Formula, Space group, System, Method, Remark, Result
Cd2Zn5S5Te2, R3m, "neutral Te vacancy (site 2 of 2), 42-atom cell", M05-2X, -, calculated maximum gap around the Fermi energy 3.310 eV; calculated HOMO-LUMO gap 3.310 eV
MgCeCu₂, P6₃/mmc, -, DFT-PBEsol, -, density of states within about 0.2 eV of the Fermi energy 1.877 states/eV per atom
BaCa₂MgSi₂O₈, P-3, "Ga incorporated on the Si sublattice (Ga(Si)), 1 in 6", r²SCAN+rVV10, -, net spin magnetization integrated over the cell 1 μB; maximum atom-resolved spin moment 0.366 μB
Mg₄Ta₃MnN₈, R-3m, "neutral Mn-on-Ta antisite defect (Mn(Ta)), 32-atom cell, from the pure elements", DFT-PBEsol, -, energy of formation 2.0 eV
Nb6Mo5Rh, Immm, "(001) surface, 6.8 Å film", DFT-PBEsol, -, surface energy σ 3.1 J/m2
Hf₃VS₈, P2/m, "Ta incorporated on the Hf sublattice (Ta(Hf)) (site 1 of 3), 1 in 6", PBEsol+DMFT, -, highest long-lived on-site d-electron moment in the paramagnetic (PM) phase 1.436 μB; maximum instantaneous local moment of a d shell 2.104 μB
ordered HfSe₁.₅Te₀.₅, Cm, "neutral interstitial Cu (Cuᵢ), 36-atom cell, from the pure elements", r²SCAN+rVV10, doubtful: it includes the strain energy of another functional's geometry, energy of formation 0.7 eV
Ga₆AlN₇, R3m, -, MACE-MPA-0 (machine-learned potential), -, formation energy -0.7 eV/atom